We ran ωB97M-V//ωB97X-D3(BJ) on the gas-phase dissociation CHFClBr⁻ (in loosely held pieces) → CHClBr + F⁻ (remark: not checked against measurements) and found that its ΔE<sub>diss</sub>(0 K) is 2.33 eV. When the gas-phase dissociative ionization e⁻ + MgEt2 → MgEt + C2H5⁺ + 2 e⁻ is calculated with PBE0-D3(BJ)//ωB97X-D3(BJ) (remark: not checked against measurements), the thermodynamic threshold (T = 0 K) is 10.31 eV. We ran PBE0-D3(BJ)/SMD//B3LYP-D4 with no outer waters on the aqueous equilibrium [Al(H2O)6]³⁺ + C6H5O7³⁻ ⇌ [Al(C6H5O7)(H2O)3] + 3 H2O (ligand, in any protonation state: citrate) (remark: the same calculation in ωB97M-V/SMD missed its lab check; the method's mean absolute error on like measurements is 8.8 log units) and found that its log K for binding at 25 °C is 36.7. We ran HSE06 (partly with r²SCAN force constants) + T-matrix and Boltzmann transport on carbon incorporated on the gallium sublattice (CGa) in GaAs (gallium arsenide) (defects of charge +1 at 1 × 10²⁰ cm⁻³, no scattering by free electrons or holes) (remark: the same calculation in r2SCAN missed its lab check on dopants that give free carriers; the defect's scattering is probably a little low) and found that its lattice thermal conductivity κ<sub>L</sub> at 300 K including only the force-constant perturbation of the defect is 33.6 W/(m·K). When Rh(211) with an adlayer of B atoms (1.07 nm² of surface per periodic cell) is calculated with r²SCAN+rVV10//rev-vdW-DF2 (remark: the slab's lower magnetic state isn't used), the average formation energy per adsorbed species at 0.9 per square nanometre, relative to BH<sub>3</sub> and H<sub>2</sub> in the gas phase is -2.36 eV. When orthorhombic YZn<sub>3</sub> in Pnma, orthorhombic (r2SCAN cell and atomic positions, with c > a > b) is calculated with LAK, the ballistic conductance per unit area across the (111) plane is 0.463 ×10¹⁵ S/m². We ran HSE06 ΔSCF on r²SCAN+rVV10 geometries on a C atom (in C6H10; bonded to 2 C, and to O of the surface) of reacted 3-hexyne (inserted into a surface Si-O bond) on dried a-SiO<sub>2</sub> with strained, exposed Si atoms and 1.4 free OH groups per nm² (surface concentration Γ = 0.69 nm⁻²) (remark: its lab check passed, but had no case like this; one small patch, and a learned potential made the glass; the surface is metastable, as it has a lower form; other products may be lower) and found that its C 1s XPS peak position on a binding-energy scale zeroed at the adsorbate-free surface's vacuum level and calibrated with one measured line is 292.04 eV. When the etch step *Hf + *NH2 + HCl(g) → *Hf-Cl + NH3(g) (HCl turning NH2 into NH3) on aminated monoclinic HfO<sub>2</sub>(001), with 3.8 bridging NH<sub>2</sub> and 3.8 bridging OH per nm² (simulation cell with a 1.06 nm² cross-section parallel to the surface) is calculated with RPBE//r²SCAN+rVV10 (remark: not checked against measurements; the surface is metastable, as it has a lower form), the ΔE<sub>ads</sub> before reaction (negative if bound) is 0.03 eV, the reaction energy from the separated reactants to the separated products is -0.60 eV, the energy of reaction at the most favorable site found, from isolated reactants to desorbed products is -0.58 eV and the reaction energy with products still adsorbed, relative to the separated reactants is -0.88 eV. We ran LC-ωPBE-D3(BJ)/SMD//B3LYP-D4 on the aqueous cleavage of the Si-O bond of Si(OSiH3)F2-OSiH3 (a cluster model of SiO2) by H2O2 (keeping its O-O bond) (3 further explicit waters, etchant at 1 mol/L, associative path) (remark: this method missed its lab check) and found that its Gibbs free energy barrier at 25 °C (largest rise from the reactants or any preceding minimum) is 79.3 kJ/mol and its log10 k (Eyring, per bond, k in s⁻¹, 25 °C, 1 M etchant) is -1.1. We ran transition-state theory on r²SCAN+rVV10 on MoCl5 adsorbed on a full inhibitor layer of 1,2,4-triazole (bound by triazole + OH* → C2H2N3* + H2O; 2.7 per nm²), less one molecule per cell, on amorphous Al2O3 with 7.2 OH per nm² (1.11 nm² cell) (remark: not checked against measurements; one patch of a glass that a learned potential made; the slab has a lower form; with estimated vibrations) and found that its molecular desorption activation energy from the local Arrhenius slope at 400 °C is 1.72 eV, its log10 of the prefactor of molecular desorption in s⁻¹ at 400 °C is 18.1, its common logarithm of k<sub>des</sub> in s⁻¹ for the molecularly adsorbed species leaving intact at 250 °C is 1.5, its common logarithm of k<sub>des</sub> in s⁻¹ for the molecularly adsorbed species leaving intact at 400 °C is 5.2 and its common logarithm of k<sub>des</sub> in s⁻¹ for the molecularly adsorbed species leaving intact at 550 °C is 7.6. We ran r²SCAN-D4//ωB97X-D3(BJ) on gaseous Si3Cl8 (name: octachlorotrisilane) (remark: this method's mean absolute error is over its lab check's limit) and found that its vertical ionisation energy (VIE) is 9.43 eV and its AEA is 1.75 eV. We ran ωB97M-V//r²SCAN+rVV10 on the reaction N-H* + BCl3 → N-BCl2* + HCl on amorphous Si<sub>3</sub>N<sub>4</sub> film surface with NH<sub>2</sub> and NH site densities of 4.3 and 4.3 nm⁻², respectively (cell footprint 1.16 nm²) (remark: r2SCAN+rVV10 missed its lab check on barriers; includes a surface proton's move; its edge-sharing tetrahedra may be unusually reactive; one patch of a glass that a learned potential made; the slab has a lower form) and found that its barrier height measured from the adsorbed state is 0.65 eV. When a free-standing (112) film of 6 cation layers cut from anatase (I41/amd) TiO2 (with 1 × (3 O replaced by 2 N) on each face per 29 Å² cell) is calculated with HSE06 on r²SCAN+rVV10 geometries (remark: not checked against measurements; the k-mesh can miss a band edge), the ionisation potential averaged over the two faces is 7.40 eV, the χ (mean of both faces) is 3.73 eV and the calculated bandgap energy (counting any surface states) is 3.67 eV. When *CHNH<sub>2</sub> → *NH<sub>2</sub> + *CH on the Si-terminated (110) facet of Mo<sub>3</sub>Si is calculated with harmonic transition-state theory on optB88-vdW//rev-vdW-DF2 (remark: the same calculation in rev-vdW-DF2 missed its lab check on barriers), the base-10 logarithm of the forward reaction rate constant in s⁻¹ at 200 °C is 3.9, the base-10 logarithm of the forward reaction rate constant in s⁻¹ at 300 °C is 5.7, the base-10 logarithm of the forward reaction rate constant in s⁻¹ at 400 °C is 6.9 and the log10 k<sub>b</sub> (s⁻¹ per site, unit coverages) at 300 °C is 1.0. When one Ti atom on free-standing monolayer 1H-WSe2 with O in place of one Se of the upper face is calculated with RPBE on r²SCAN+rVV10 geometries (remark: the same calculation in r2SCAN+rVV10 missed its lab check), the transition-state energy for penetration relative to the free atom is -0.02 eV and the energy change from an adatom on the pristine sheet to the transition state for crossing the sheet is 1.16 eV. We ran r²SCAN on an In atom (bonded to 6 O; 3.73 Å from the defect) at an O vacancy (charge 0; the missing O was bonded to 4 In; nearest metals In at 1.8 Å, In at 2.2 Å, In at 2.3 Å, In at 2.5 Å and In at 3.7 Å) in amorphous In-Ga-Zn oxide (In:Ga:Zn = 5:1:3) (remark: such values missed their lab check, which had only other elements; a learned potential made the glass; the sign means little, as η is near 1) and found that its ¹¹⁵In quadrupolar coupling constant C_Q is 71 MHz and its asymmetry parameter η of the electric field gradient tensor is 0.99.